Calculations on an oxygen interstitial defect neighboring titanium substituting for silicon in 4H-SiC (4H polytype, charge -1, spin 1/2, on the quasi-cubic site of Si, about Cs symmetry, nucleus: Si with 4 C at 1.84 to 1.92 Å, 2.96 Å from the atom with the most spin) with HSE06 hybrid DFT (remark: this charge is never the stable one; sensitive to the k-mesh; rough, as it's sensitive to the k-mesh; the isotropic part lacks core polarization) yield a ²⁹Si HFC Axx (principal value of smallest magnitude) of -2.84 MHz, a ²⁹Si hyperfine parameter A2 (principal values ordered by magnitude) of 3.88 MHz and a largest-magnitude principal value of the ²⁹Si hyperfine tensor of 4.51 MHz.
Calculations on substitutional zinc neighboring substitutional platinum in diamond cubic Si (Fd-3m, No. 227) (charge -1, spin 1/2, about Cs symmetry, nucleus: Si with 4 Si at 2.36 Å, 5.99 Å from the atom with the most spin, mean of 2 alike) with HSE06 hybrid DFT (remark: sensitive to the k-mesh; the isotropic part lacks core polarization) yield a ²⁹Si HFC Axx (principal value of smallest magnitude) of -14.9 MHz, a ²⁹Si hyperfine parameter A2 (principal values ordered by magnitude) of -15.3 MHz and a largest-magnitude principal value of the ²⁹Si hyperfine tensor of -21.6 MHz.